CS₁₄ in R3̄m, #166, at 0.5 GPa by DD-RSH-CAM -> calculated band-gap energy 4.4 eV
YHfNO₂ in I2₁2₁2₁, #24, at 20 GPa by HSE06 -> calculated band-gap energy 3.8 eV
C₂₄H₁₅F₆O₈AsS₈ in P1̄, #2 by revM06 (remark: doubtful) -> calculated band-gap energy 1.2 eV
La₂Ir₃NiP₄ in P4̄m2, #115, +3.6% shear strain between [110] and [001] by BLYP -> calculated band-gap energy 0.0 eV
Ag₅Mg₃ in C2/m, #12 by HSE06 -> calculated band-gap energy 0.0 eV
ZrAuIn in P4̄2m, #111 by PBEsol -> calculated band-gap energy 0.0 eV
V₃Al in Cmcm, #63 by PBEsol+DMFT -> calculated band-gap energy 0.0 eV; vs experimental value: V3Al (phase not stated): band gap 0 eV (a metal, no gap)
Nb₄CoPtAl₆ in P3̄m1, #164, -1.6% biaxial strain in the (0001) plane by r²SCAN -> calculated band-gap energy 0.0 eV
C10H8I2N2Pt in C2/c, at 2 GPa by HSE06+D3(BJ) -> calculated band-gap energy 2.4 eV
Bi₂Si₃O₉ in P6₃/m, #176, at 2 GPa by HSE06 -> calculated band-gap energy 5.0 eV
Ag₂HgSnSTe₃ in Cm, #8, -0.8% biaxial strain in the (010) plane by PBEsol0 (remark: doubtful) -> calculated band-gap energy 0.8 eV
TaSn₄S₁₀ in P3̄m1, #164 by r2SCAN+rVV10 -> calculated band-gap energy 0.0 eV
FeIr₄Ni₄ in I4/mmm, #139, on the lattice of FeCo4Ni4 by r²SCAN -> calculated band-gap energy 0.0 eV
Au₂ClF₃ in C2, #5, +5.4% shear strain between [001] and [010] by LDA+SOC (remark: doubtful: the gap is so narrow that the bands may be crossed or inverted) -> calculated band-gap energy 0.0 eV
TiWAl₆ in C2/m, #12 by r²SCAN -> calculated band-gap energy 0.0 eV
Ga₅Al₃Se₅S₃ in P3m1, #156, at 6 GPa by GLLB-SC -> calculated band-gap energy 1.2 eV